First-principles data

formula & symmetry & system & method & remark & result \\
\hline
monoclinic TiGe$_{3}$O$_{8}$ & P2/m & neutral V$_{\mathrm{O}}$ center (site 1 of 4), 48 atoms/cell & r2SCANh & - & calculated widest band gap in the vicinity of the Fermi level 1.847 eV; calculated occupied-unoccupied gap 1.847 eV \\
tetragonal Sc$_{5}$SiS$_{4}$ & I4/m & Al$_{\mathrm{Si}}$ center, 1-in-4 replacement & MACE-MPA-0 (machine-learned potential) & - & substitution energy 1.68 eV \\
orthorhombic LaRh$_{6}$In$_{5}$(010) slab & Cmmm & 20.4 Å thick film & DFT-HSE06 & - & D(E) averaged from about 0.2 eV below to about 0.2 eV above E$_{F}$ 0.362 states/eV per atom \\
RbLiPdF6 & P312 & - & WC & - & bulk modulus K 29 GPa \\
monoclinic ZrTi$_{4}$Ir & C2/m & - & DFT (LDA) & - & D(E) averaged from about 0.2 eV below to about 0.2 eV above E$_{F}$ 1.203 states/eV per atom \\
BaPtTe & P63/mmc & neutral O interstitial, 24-atom cell, from the pure elements & DFT-PBEsol & - & ΔE$_{f}$ -1.72 eV \\
orthorhombic BaInAs & Pnma & - & PET-OMat-S (machine-learned potential) & - & frequency of the lowest Γ-point optical mode (negative values denote imaginary frequencies) 39.03 1/cm \\
hexagonal Nb$_{3}$Zr$_{3}$GeSi$_{2}$ & P-62m & - & optB88-vdW & doubtful: it includes the strain energy of another functional's geometry & formation energy -0.44 eV atom⁻¹ \\
orthorhombic PNF$_{2}$ & Cmc2$_{1}$ & Ge$_{\mathrm{P}}$ center, 1-in-8 replacement & TPSSh & - & calculated widest band gap in the vicinity of the Fermi level 5.098 eV; calculated occupied-unoccupied gap 1.129 eV; net spin magnetic moment per cell 1 Bohr magnetons; maximum site-projected spin moment 0.555 Bohr magnetons \\
triclinic BaAg$_{2}$SiSTe$_{3}$ & P1 & neutral V$_{\mathrm{Ag}}$ center (site 2 of 2), pure-element reservoirs, 32-atom supercell & DFT-r2SCAN & doubtful: it includes the strain energy of another functional's geometry & ΔE$_{f}$ 0.23 eV \\
trigonal LiCaGaF$_{6}$ & P312 & - & optB88-vdW & - & mean atomic volume 12.4 Å³/atom \\
orthorhombic Na$_{2}$PtTe$_{2}$ & Cmc2$_{1}$ & As$_{\mathrm{Te}}$ center (5-fold site), 1-in-12 replacement & DD-PBE0 & doubtful & calculated widest band gap in the vicinity of the Fermi level 0.561 eV \\
trigonal YSiTe$_{3}$ & P-31m & 2D form, 2-layer-thick film & HSE06+D3 & - & cleavage energy E$_{cl}$ 0.19 J/m^2 \\
monoclinic Ga$_{2}$AlP$_{3}$ & Cc & neutral V$_{\mathrm{Al}}$ center, pure-element reservoirs, 48-atom supercell & DFT-r2SCAN & - & ΔE$_{f}$ 5.27 eV \\
post-titanite CaGe$_{2}$O$_{5}$ & - & Se$_{\mathrm{O}}$ center (site 4 of 4), 1-in-20 replacement & DFT-HSE06 & - & calculated widest band gap in the vicinity of the Fermi level 2.628 eV; calculated occupied-unoccupied gap 2.628 eV \\
ZrCoNi6 & P4/mmm & - & DFT-r2SCAN & - & D(E) averaged from about 0.4 eV below to about 0.4 eV above E$_{F}$ 0.828 states/eV per atom; spin polarization near the Fermi level -67.25 %; maximum site-projected spin moment 2.182 Bohr magnetons; orbital moment of the most magnetic element 0.075 Bohr magnetons \\
hexagonal MgZr$_{4}$InC$_{2}$ & P-6m2 & neutral V$_{\mathrm{Mg}}$ center, pure-element reservoirs, 32-atom supercell & DFT-r2SCAN & - & ΔE$_{f}$ 1.89 eV \\
tetragonal WFe$_{2}$Ni(100) slab & I-4m2 & 7.2 Å thick film & SOGGA & - & D(E) averaged from about 0.2 eV below to about 0.2 eV above E$_{F}$ 1.121 states/eV per atom; spin polarization near the Fermi level -33.17 %; maximum site-projected spin moment 2.702 Bohr magnetons \\
monoclinic HgZn$_{2}$Te$_{3}$(010) slab & Cc & 19.8 Å thick film & DFT-HSE06 & - & average nearest-neighbor distance 2.668 angstrom; slab thickness between the outermost nuclei 18.11 angstrom; shortest interatomic distance 2.592 angstrom \\
monoclinic Zn$_{7}$S$_{5}$Te$_{2}$ & Cm & neutral V$_{\mathrm{Zn}}$ center (site 3 of 7), pure-element reservoirs, 28-atom supercell & r2SCAN-L & doubtful: it includes the strain energy of another functional's geometry & ΔE$_{f}$ 2.93 eV \\
tetragonal CrPdAg$_{2}$ & P4/mmm & - & DFT-PBEsol & - & elastic constant C$_{13}$ 112.8 GPa; elastic constant C$_{33}$ 181.6 GPa; elastic constant C$_{44}$ 74.57 GPa; maximum site-projected spin moment 3.677 Bohr magnetons; Poisson's ratio ν$_{H}$ in the Hill approximation 0.331; polycrystalline longitudinal elastic wave velocity v$_{l}$ 4.557 km/s \\
rhombohedral Ca$_{3}$Ni$_{7}$SiGe & R3m & - & DFT-r2SCAN & - & mean atomic volume 14.8 Å³/atom \\
Ge5SSe3Te & R3m & (11-20) surface, 5.9 Å film & BLYP & doubtful: it includes the strain energy of another functional's geometry & surface formation energy 0.19 J/m^2 \\
monoclinic Ga$_{2}$Al$_{4}$AsSb$_{5}$ & C2 & neutral Sb$_{\mathrm{Al}}$ center (next to 4 Sb), pure-element reservoirs, 36-atom supercell & DFT-PBEsol & - & ΔE$_{f}$ 1.69 eV \\